Calculated properties

* the reactant complex of the gas-phase ligand exchange SiH(N(CH3)2)3 + AlH3 → SiH2(N(CH3)2)2 + AlH2(N(CH3)2), singlet: ωB97X-D3(BJ) separation of the aluminum and nitrogen atoms between which the reaction forms a bond 2.03 Å, Mayer bond order of the Al–N bond formed in the reaction 0.52
* intermediate of the gas-phase ligand exchange Hf(N(CH3)2)4 + AlH3 → HfH(N(CH3)2)3 + AlH2(N(CH3)2), singlet, with both the old and the new bonds: ωB97X-D3(BJ) separation of the aluminum and nitrogen atoms between which the reaction forms a bond 1.93 Å, Mayer bond order of the Al–N bond formed in the reaction 0.64
* the reactant complex of the gas-phase ligand exchange Nb(N(CH3)2)5 + AlH3 → NbH(N(CH3)2)4 + AlH2(N(CH3)2), singlet: ωB97X-D3(BJ) separation of the aluminum and nitrogen atoms between which the reaction forms a bond 1.98 Å, Mayer bond order of the Al–N bond formed in the reaction 0.58
* gaseous Al(NMe2): PBE0-D3(BJ) r(Al-N) between the central atom and the ligand 1.804 Å, intrinsic atomic orbital (IAO) charge of the central Al atom 0.40 e, QTAIM charge on the central Al 0.82 e
* the gas-phase ligand exchange AlF3 + SiH3N(CH3)2 → Al(N(CH3)2)F2 + SiH3F: ωB97X-D3(BJ) r(Al–N) for the bond formed in the first product 1.75 Å, MBO of the newly formed Al–N bond in product 1 1.23, first product's Hirshfeld charge on aluminum 0.73 e, length of the newly formed Si–F bond in the second product 1.61 Å, Mayer's bond order for the new silicon-fluorine bond in the second-listed product 1.06, Hirshfeld charge of the silicon atom in the second product 0.43 e
* reactant complex of the gas-phase ligand exchange Si(CH3)3(N(CH3)2) + AlH3 → SiH(CH3)3 + AlH2(N(CH3)2), singlet: ωB97X-D3(BJ) separation of the aluminum and nitrogen atoms between which the reaction forms a bond 2.04 Å, Mayer bond order of the Al–N bond formed in the reaction 0.51
* gaseous Al(NHtBu)3: PBE0-D3(BJ) r(Al-N) between the central atom and the ligand 1.781 Å, intrinsic atomic orbital (IAO) charge of the central Al atom 1.16 e, QTAIM charge on the central Al 2.44 e
* gaseous Al(N(CH3)2)2I: PBE0-D3(BJ) d(Al-N), central atom to ligand 1.767 Å, d(Al-I), central atom to ligand 2.483 Å, intrinsic atomic orbital charge of the central Al atom 0.97 e, Bader charge of the central Al atom 2.36 e